Simulation summary

La-Rh-In compound La3Rh2In3 (space group P-62m), in the unit cell of Sc3Rh2In3; MS2; density of states within about 0.2 eV of the Fermi level 0.698 states/eV per atom
Co-Ni-Cu compound CoNiCu (space group P4mm); EAM (force field); lowest optical phonon at the zone centre (negative if imaginary) 99.45 cm⁻¹
Mg-W-Pt compound Mg2WPt3 (space group P4/mmm); r2SCAN; energy of formation -0.6 eV per atom
Ag8SF6 (space group R-3); HSE06; lowest optical phonon at the zone centre (negative if imaginary) 29.33 cm⁻¹
alpha-KrF2 (space group I4/mmm), under 2 GPa; HSE06+D3; lowest optical phonon at the zone centre (negative if imaginary) 155.9 cm⁻¹
tantalum nickel boride TaNi2B2 (space group I4/mmm); SevenNet-l3i5 (machine-learned potential); energy of formation -0.6 eV per atom
indium gallium aluminum arsenide In2GaAlAs4 (space group P-4m2); r2SCAN; elastic Debye temperature 300.7 K
wurtzite ZnO; HSE06; calculated smallest direct gap 2.342 eV [experimental value: band gap = 3.37 eV (300 K)]